DFT-r2SCAN predicts that Pd2Al (Pnma) has a density of states within about 0.4 eV of the Fermi level of 0.342 states/eV per atom.
r2SCAN+SOC gives orthorhombic Nb6Mo5Al (Immm) a density of states within about 0.4 eV of the Fermi level of 0.615 states/eV per atom.
DFT-HSE06 predicts that tetragonal Y4AgIn (P4/mmm) has a density of states within about 0.4 eV of the Fermi level of 0.974 states/eV per atom.
DFT-r2SCAN gives Cl substituting for O in Mg2VO4 (Fd-3m) (1 in 16) a density of states within about 0.4 eV of the Fermi level of 0.266 states/eV per atom, a spin polarisation near the Fermi level of 99.99 %, a net spin moment of the cell of 5 μB and a largest spin moment on one atom of 1.690 μB.
DFT-r2SCAN gives N substituting for C in Hf4ZrC4 (I4/m) (1 in 16) a density of states within about 0.4 eV of the Fermi level of 0.276 states/eV per atom.
HSE12 gives hexagonal EuCuSb (P6_3/mmc) a density of states within about 0.4 eV of the Fermi level of 0.044 states/eV per atom, a spin polarisation near the Fermi level of 79.61 % and a largest spin moment on one atom of 6.982 μB.
AM05 predicts that Sc3C2 (P-3m1) has a density of states within about 0.4 eV of the Fermi level of 0.452 states/eV per atom.
DFT-HSE06 gives Ni-site Zn in trigonal Ba6NiCu (P-31c) (1 of 4 replaced) a density of states within about 0.4 eV of the Fermi level of 0.913 states/eV per atom.
r2SCAN+D3(BJ)-ATM gives O-site N (2-fold site) in monoclinic WInO4 (P2_1/c) (1 of 16 replaced) a density of states within about 0.4 eV of the Fermi level of 0.337 states/eV per atom.
DFT-PBEsol predicts that Au substituting for Ni in Y5NiPb3 (P63/mcm) (1 in 4) has a density of states within about 0.4 eV of the Fermi level of 0.769 states/eV per atom.
mTASK gives a sheet of Zr2TaSe6 a density of states within about 0.4 eV of the Fermi level of 0.374 states/eV per atom.
DFT-PBEsol predicts that U-site Gd in cubic USi3 (Pm-3m) (1 of 8 replaced) has a density of states within about 0.4 eV of the Fermi level of 0.808 states/eV per atom, a spin polarisation near the Fermi level of -0.03 %, a net spin moment of the cell of 6.867 μB and a largest spin moment on one atom of 6.786 μB.
DFT-HSE06 gives Al-site Ge (12-fold site) in tetragonal TiPtAl5 (P4/mmm) (1 of 20 replaced) a density of states within about 0.4 eV of the Fermi level of 0.364 states/eV per atom.
OFR2 gives a neutral Sc vacancy in tetragonal ScPd5Te (P4/mmm) (cell size N_atoms = 28) a density of states within about 0.4 eV of the Fermi level of 0.357 states/eV per atom.
DFT-PBEsol predicts that N-site C (next to 1 Mo and 5 Nb) in orthorhombic Nb3MoN4 (Amm2) (x_C = 12.5%) has a density of states within about 0.4 eV of the Fermi level of 0.152 states/eV per atom.
r2SCAN-L gives Cr-site Ni in hexagonal CrRh3 (P6_3/mmc) (x_Ni = 16.7%) a density of states within about 0.4 eV of the Fermi level of 1.163 states/eV per atom, a spin polarisation near the Fermi level of 22.55 %, a net spin moment of the cell of 4.309 μB and a largest spin moment on one atom of 1.794 μB.